formula & space group & system & method & result \\
\hline
4H-SiC & - & F$_{C}$-Ti$_{Si}$ associate, 4H polytype, charge -1, C1 symmetry, atom: the defect's F, with 1 Si and 1 Ti as neighbours & r²SCAN & maximum eigenvalue of the atom's 3×3 on-site Hessian block (all other atoms frozen) 39.4 eV/Å²; on-site IFC (intermediate axis, other atoms fixed) 3.68 eV/Å²; smallest eigenvalue of the on-site force-constant matrix with all other atoms held fixed 3.45 eV/Å² \\
monoclinic HfO2 & P21/c & vacancy of Hf next to interstitial H, charge -3, C1 symmetry, atom: the defect's H, with 1 O as neighbours & r²SCAN & maximum eigenvalue of the atom's 3×3 on-site Hessian block (all other atoms frozen) 38.2 eV/Å²; on-site IFC (intermediate axis, other atoms fixed) 3.58 eV/Å²; smallest eigenvalue of the on-site force-constant matrix with all other atoms held fixed 1.76 eV/Å²; ΔZPE (H − D, harmonic approximation) 86 meV \\
α-quartz SiO$_{2}$ & P3$_{2}$21 & F$_{O}$-H$_{i}$ associate, charge 0, C1 symmetry, atom: the defect's F, with 1 Si as neighbours & r²SCAN & maximum eigenvalue of the atom's 3×3 on-site Hessian block (all other atoms frozen) 35.4 eV/Å²; on-site IFC (intermediate axis, other atoms fixed) 4.10 eV/Å²; smallest eigenvalue of the on-site force-constant matrix with all other atoms held fixed 3.64 eV/Å² \\
Si & - & B$_{Si}$-F$_{i}$ associate, charge 0, C1 but nearly Cs symmetry, atom: the defect's B, with 4 Si as neighbours & r²SCAN & maximum eigenvalue of the atom's 3×3 on-site Hessian block (all other atoms frozen) 15.7 eV/Å²; on-site IFC (intermediate axis, other atoms fixed) 13.1 eV/Å²; smallest eigenvalue of the on-site force-constant matrix with all other atoms held fixed 12.5 eV/Å² \\